[HSE06 hybrid DFT] MgF2 (I41/amd): enthalpy of formation = -3.7 eV per atom [measured: MgF2 (sellaite, P42/mnm): formation enthalpy = -1124.2 kJ/mol (298.15 K)]
[DFT (PBE)] Cs2PtO2 (Cmcm): enthalpy of formation = -0.9 eV per atom
[r2SCAN meta-GGA] Cu7O8 (Immm): enthalpy of formation = -0.7 eV per atom
[r2SCAN meta-GGA] RbSrBi (P6_3/mmc): enthalpy of formation = -0.8 eV per atom
[r2SCAN+rVV10] BaMnBeAs2 (P4/nmm): enthalpy of formation = -0.9 eV per atom
[HSE06 hybrid DFT] LaYNCl3 (P2_1/m): enthalpy of formation = -2.3 eV per atom
[r2SCAN meta-GGA] Pd5Cu10Sn3 (P4mm): enthalpy of formation = -0.2 eV per atom
[r2SCAN meta-GGA] LiMn4GaAs4 (I-42m): enthalpy of formation = -0.4 eV per atom
[r2SCAN meta-GGA] NaHgVO4 (Cmcm): enthalpy of formation = -1.9 eV per atom
[r2SCAN meta-GGA] K3ZrBBr10 (R3m): enthalpy of formation = -1.5 eV per atom
[r2SCAN+U] La2MnVO6 (C2/m): enthalpy of formation = -3.1 eV per atom
[r2SCAN meta-GGA] LiPaN2 (Fm-3m): enthalpy of formation = -1.3 eV per atom